rev-vdW-DF2 run on elementary step CH3C(CH2)(CH3)N* + * → CH3C(CH2)CH3* + N* on tetragonal MoSi2(112) with Si termination finished: dTS(C-N), breaking bond = 2.62 Å, magnitude of the TS imaginary frequency with the slab atoms held fixed = 44 cm-1, Bader charge on the adsorbate in the transition state (net) = -2.04 e, ZPE correction to the forward barrier = -0.08 eV
rev-vdW-DF2 run on CHNH* → CH* + NH* on Ir(111) finished: dTS(C-N), breaking bond = 1.91 Å, magnitude of the TS imaginary frequency with the slab atoms held fixed = 602 cm-1, Bader charge on the adsorbate in the transition state (net) = -0.59 e, ZPE correction to the forward barrier = -0.10 eV
rev-vdW-DF2 run on dissociation of CHNH2* into NH2* and CH* on Mo/N-terminated β-Mo2N(001) finished: dTS(C-N), breaking bond = 1.90 Å, magnitude of the TS imaginary frequency with the slab atoms held fixed = 485 cm-1, Bader charge on the adsorbate in the transition state (net) = -0.94 e, ZPE correction to the forward barrier = -0.10 eV
rev-vdW-DF2 run on elementary step CH3C(N)N* → CH3CN* + N* at the Al/Co-terminated (110) surface of CoAl finished: dTS(C-N), breaking bond = 2.03 Å, magnitude of the TS imaginary frequency with the slab atoms held fixed = 390 cm-1, Bader charge on the adsorbate in the transition state (net) = -2.32 e, ZPE correction to the forward barrier = -0.09 eV
rev-vdW-DF2 run on the reaction CH3N(CH2)CH2* → CH3NCH2* + CH2* on Al/Sc-terminated Al3Sc(111) finished: dTS(C-N), breaking bond = 2.08 Å, magnitude of the TS imaginary frequency with the slab atoms held fixed = 471 cm-1, Bader charge on the adsorbate in the transition state (net) = -2.02 e, ZPE correction to the forward barrier = -0.15 eV
rev-vdW-DF2 run on splitting of CHNH2* into NH2* and CH* on the NiSi2(111) surface with silicon as the outermost layer finished: dTS(C-N), breaking bond = 2.21 Å, magnitude of the TS imaginary frequency with the slab atoms held fixed = 334 cm-1, Bader charge on the adsorbate in the transition state (net) = -1.37 e, ZPE correction to the forward barrier = -0.10 eV
rev-vdW-DF2 run on reaction CHNH* → CH* + NH* on Al-terminated γ-TiAl(110) finished: dTS(C-N), breaking bond = 1.82 Å, magnitude of the TS imaginary frequency with the slab atoms held fixed = 532 cm-1, Bader charge on the adsorbate in the transition state (net) = -2.41 e, ZPE correction to the forward barrier = -0.06 eV
rev-vdW-DF2 run on reaction CN* → C* + N* on Si/Ti-terminated C54-TiSi2(131) (axes a < b < c) finished: dTS(C-N), breaking bond = 1.91 Å, magnitude of the TS imaginary frequency with the slab atoms held fixed = 429 cm-1, Bader charge on the adsorbate in the transition state (net) = -3.08 e, ZPE correction to the forward barrier = -0.06 eV
rev-vdW-DF2 run on CH2NH* → CH2* + NH* on Mo(321) finished: dTS(C-N), breaking bond = 1.88 Å, magnitude of the TS imaginary frequency with the slab atoms held fixed = 494 cm-1, Bader charge on the adsorbate in the transition state (net) = -1.21 e, ZPE correction to the forward barrier = -0.09 eV
rev-vdW-DF2 run on *HCN → *CH + *N on Al3Ta(110) (Al-terminated) finished: dTS(C-N), breaking bond = 1.94 Å, magnitude of the TS imaginary frequency with the slab atoms held fixed = 467 cm-1, Bader charge on the adsorbate in the transition state (net) = -3.10 e, ZPE correction to the forward barrier = -0.06 eV
rev-vdW-DF2 run on CH3C(CH2)(CH3)NH2* → CH3C(CH2)CH3* + NH2* on N/Ti-terminated TiN(100) finished: dTS(C-N), breaking bond = 2.24 Å, magnitude of the TS imaginary frequency with the slab atoms held fixed = 270 cm-1, Bader charge on the adsorbate in the transition state (net) = -0.58 e, ZPE correction to the forward barrier = -0.11 eV
rev-vdW-DF2 run on the reaction CH3C(O)2N* → CH3C(O)O* + N* on Cu(111) finished: dTS(C-N), breaking bond = 1.89 Å, magnitude of the TS imaginary frequency with the slab atoms held fixed = 361 cm-1, Bader charge on the adsorbate in the transition state (net) = -1.70 e, ZPE correction to the forward barrier = -0.03 eV